Computed values

With r²SCAN+D3(BJ), we obtain for Cu substituting for Se (site 1 of 2) in beta-SeO2 in Pmc21 (1 out of 16) an average distance from the impurity site to the 3 nearest atoms of 1.921 Å and a change in cell volume per atom of -0.031 %. With r²SCAN, we obtain for a neutral Y vacancy (next to 3 Si and 3 Te) in Y6Si2AsTe3 in P-1 (36-atom cell) a mean radial shift ⟨Δr⟩ of the defect's first neighbours (negative if inward) of 0.019 Å and a largest host-atom relaxation distance of 0.057 Å. Calculations on Zn2Cd3CaN2As2 in Pm with r²SCAN yield an average bond length from Ca to its 2 closest atoms of 2.398 Å and an average bond length from Cd to its 2 closest atoms of 2.433 Å. Calculations on Mo substituting for Ti in Ti2CGe in R-3m (1 out of 14) with r²SCAN yield an electronic density of states near the Fermi level (within about 0.4 eV) of 0.527 states/eV per atom. With GGA-PBEsol, we obtain for Pb substituting for Ti in MAX-phase GaTi2N (1 out of 16) a substitutional energy of 5.27 eV. With optPBE-vdW, we obtain for Li substituting for Mn in MnAl6 in Cmcm (1 in 4) a substitutional energy of 1.82 eV. Calculations on the (100) surface of Al5P2AsSb2 in Imm2 (4.1 Å film) with MS2 (remark: doubtful: it includes the strain energy of another functional's geometry) yield a surface energy of 0.66 J m⁻². Calculations on Ga2Fe3Nb in P-3m1 with GGA-PBEsol yield an electronic density of states near the Fermi level (within about 0.4 eV) of 0.730 states/eV per atom, a spin polarization P close to the Fermi level of -32.21 %, a G_Hill of 106.2 GPa, an E_VRH of 274.3 GPa, a c11 of 373.0 GPa and a c12 of 152.5 GPa. Calculations on the (111) surface of RhCa2 in Fm-3m (thickness t = 11.8 Å) with optB86b-vdW yield an electronic density of states near the Fermi level (within about 0.2 eV) of 0.875 states/eV per atom. With optB86b-vdW, we obtain for neutral interstitial Ta in TaBSe in R-3m (pure-element reservoirs, 24-atom supercell) (remark: doubtful: it includes the strain energy of another functional's geometry) a formation enthalpy of 3.84 eV. Calculations on Al9CoRuMo in P1 with r²SCAN yield an electronic density of states near the Fermi level (within about 0.4 eV) of 0.255 states/eV per atom, a spin polarization P close to the Fermi level of -23.20 % and a highest spin moment of any atom of 1.347 μB. With PET-OMat-S (machine-learned potential), we obtain for a neutral Se vacancy (next to 3 Ge) in ScGeSbSe4 in R3m (28-atom cell, from the pure elements) (remark: doubtful: it includes the strain energy of another functional's geometry) a formation enthalpy of 2.24 eV. With r²SCAN+D3(BJ), we obtain for ZnTa2BrCl5 in Cm (remark: doubtful: the average over energy may be far from the value at the Fermi level itself, and can even change the other way) an electronic density of states near the Fermi level (within about 0.4 eV) of 0.236 states/eV per atom. With HISS, we obtain for the (110) surface of PbYb in P4/mmm (thickness t = 10.0 Å) a workfunction of 3.10 eV. With r²SCAN+SOC, we obtain for Pb substituting for Ru (site 2 of 2) in 9R-RuBaO3 in R-3m (1 out of 6) an electronic density of states near the Fermi level (within about 0.4 eV) of 0.619 states/eV per atom. With HSE, we obtain for ThSe in Pm-3m an electronic density of states near the Fermi level (within about 0.2 eV) of 0.283 states/eV per atom and a ⟨vF⟩ of 9.406 10⁵ m/s. Calculations on Mo2S2TeSe in Imm2 with r²SCAN yield a V/N of 21.3 Å³ per atom. With LDA, we obtain for neutral antisite Al on the Y sublattice in Al2Cu3Y in Cmcm (24-atom supercell) an electronic density of states near the Fermi level (within about 0.4 eV) of 0.440 states/eV per atom. Calculations on Fe substituting for Ni (site 4 of 5) in Ni7PtGe8 in Cm (1 out of 14) with r²SCAN yield an electronic density of states near the Fermi level (within about 0.4 eV) of 0.310 states/eV per atom. With r²SCAN, we obtain for Li2TiTeO6 in R3 a hole effective mass (harmonic mean over directions) of 3.315 m_e. With GGA-PBEsol, we obtain for Bi substituting for S (site 3 of 4) in NbRbS3 in Cm (1 out of 18) a net μ_spin per cell of 1 μB and a highest spin moment of any atom of 0.302 μB. Calculations on a neutral S vacancy (next to 2 Sn and 1 Ti) in PtSn2TiS8 in P2/m (24-atom supercell) with r²SCAN yield an electronic density of states near the Fermi level (within about 0.4 eV) of 0.132 states/eV per atom. Calculations on a neutral Ga vacancy in GaPdF6 in P-1 (pure-element reservoirs, 32-atom supercell) with SevenNet-0 (machine-learned potential) yield a formation enthalpy of 7.59 eV. Calculations on CrKTe2 in R-3m with MACE-MPA-0 (machine-learned potential) yield a V/N of 30.1 Å³ per atom.